{"formula": "a-Al₂O₃ slab with 7.2 surface OH per nm²", "case": "reaction O-H* + MoO2Cl2 → O-MoO2Cl* + HCl at a full inhibitor layer of (dimethylamino)trimethylsilane (bound by SiMe3(NMe2) + H* → SiC3H9* + C2H7N; 2.7 per nm²), less one molecule per cell,, 1.11 nm² periodic slab model", "xc": "r2SCAN+rVV10", "remark": "one patch of a glass that a learned potential made; the slab has a lower form", "H–Cl distance between the reacting atoms in the transition state [Å]": 1.56, "Mo–O distance between the reacting atoms in the transition state [Å]": 1.90, "O–H distance between the reacting atoms in the transition state [Å]": 1.20, "Mo–Cl distance between the reacting atoms in the transition state [Å]": 3.09}
{"formula": "antipolar Pbca-ZrO₂ with 6.25% of the host cations replaced by indium and 1.56% of the oxygen sites left vacant to compensate", "case": "stress-free, Zr₃₀In₂O₆₃ SQS supercell, one configuration", "xc": "DFT (PBEsol)", "remark": "not checked against measurements", "pseudocubic short-axis length [Å]": 5.030, "intermediate pseudocubic lattice parameter [Å]": 5.092, "longest pseudocubic lattice constant [Å]": 5.249}
{"formula": "am-InGaZnO₄", "case": "O atom (bonded to 1 In, 1 Ga and 1 Zn; to 2 In, 1 Ga and 1 Zn without the defect; 3.44 Å from the defect) at interstitial H (charge -1; as a hydroxyl; nearest metals Zn at 2.6 Å, Ga at 2.7 Å, In at 2.7 Å, Zn at 2.8 Å and Ga at 2.8 Å)", "xc": "HSE06 on r2SCAN geometries", "remark": "such values missed their lab check; a learned potential made the glass; metals trap two of the electrons, and in HSE06 such forms are almost never as stable as charge +1", "¹⁷O C_Q [MHz]": 4.62}
{"formula": "gas-phase formation of Cu(SiHCl₂) and HCl from CuCl and SiH₂Cl₂ by silylation", "xc": "transition-state theory with Eckart tunneling on CCSD(T)//ωB97X-D3(BJ)", "remark": "not checked against measurements; its basis overbinds saddles with such heavy atoms, so the barrier is probably too low", "log₁₀[k_∞(100 °C)/(cm³ molec⁻¹ s⁻¹)]": -23.3, "log₁₀[k_∞(200 °C)/(cm³ molec⁻¹ s⁻¹)]": -21.1, "log₁₀[k_∞(300 °C)/(cm³ molec⁻¹ s⁻¹)]": -19.6, "log₁₀[k_∞(400 °C)/(cm³ molec⁻¹ s⁻¹)]": -18.5}
{"formula": "polar o-HfO₂ with 12.5% of the cations replaced by Gd and 3.12% of the O sites left vacant as compensation", "case": "fully relaxed at zero stress, one Hf₂₈Gd₄O₆₂ special quasirandom structure, uniform switching path that exchanges the polar and spacer layers", "xc": "r2SCAN meta-GGA", "remark": "the same calculation in r2SCAN+rVV10 missed its lab check; real films switch at far lower fields", "intrinsic switching field from the maximum slope of the energy path, forward [MV/cm]": 10.1, "intrinsic coercive field from the maximum slope of the switching path, backward [MV/cm]": 2.6}
{"formula": "gas-phase dissociative ionization e⁻ + SiCl2(NEtMe) → SiCl2 + NEtMe⁺ (rearranged) + 2 e⁻", "xc": "ωB97M-V//ωB97X-D3(BJ)", "remark": "not checked against measurements", "0 K thermochemical limit for the reaction [eV]": 7.28}
{"formula": "alpha-gallium nitride", "case": "Cu in an interstitial position, charge state +1", "xc": "r2SCAN + T-matrix", "remark": "not checked against measurements; the defect's scattering is probably a little low; a weak resonance can come from the cell's size", "frequency of resonant phonon scattering [THz]": 2.7}
{"formula": "a 6-atom Ir cluster on bare monoclinic HfO2(-111)", "xc": "r2SCAN+rVV10", "remark": "this method missed its lab check; reactions weren't searched for, so a lower one may exist", "energy difference E(surface bonds broken) − E(lowest intact form) [eV]": -0.29}
{"formula": "gas-phase dissociative ionization e⁻ + AlBr3(SMe2) → AlBr3 + Me2S⁺ + 2 e⁻", "xc": "ωB97M-V//ωB97X-D3(BJ)", "remark": "not checked against measurements", "0 K thermochemical limit for the reaction [eV]": 9.82}
{"formula": "amorphous Ga-Zn oxide (Ga:Zn = 2:1)", "case": "O atom (bonded to 2 Ga and 1 Zn at 1.84 to 2.03 Å), defect-free, quenched sample 1", "xc": "r2SCAN meta-GGA", "remark": "such values missed their lab check; a learned potential made the glass", "¹⁷O C_Q [MHz]": 5.44, "EFG tensor asymmetry": 0.83}
{"formula": "the reaction SiClCH3* → CH3* + SiCl* on Si-terminated tetragonal WSi2(112)", "xc": "rev-vdW-DF2", "remark": "the surface itself rearranges; a much lower path may exist", "C-Si bond length in the transition state (breaking bond) [Å]": 2.11, "ν‡ (magnitude of the imaginary frequency, fixed slab) [cm^-1]": 132, "net adsorbate charge at the transition state from Bader analysis [e]": -0.30, "zero-point vibrational energy correction to the forward reaction barrier [eV]": -0.04}
{"formula": "gas-phase reaction Rh(hfac)(cod) → Rh(hfac) + cod", "case": "cod: 1,5-cyclooctadiene, hfac: hexafluoroacetylacetonato", "xc": "PBE0-D3(BJ)", "min. d(Rh-C) to the dissociating ligand, reactant structure [Å]": 2.093, "largest Rh-C separation between the centre and the leaving ligand in the reactant [Å]": 2.107, "Wiberg-Mayer bond order to the leaving group (total)": 2.05, "Q_Bader(L), L = leaving ligand, reactant geometry [e]": 0.04, "unrelaxed electronic dissociation energy [kJ/mol]": 473}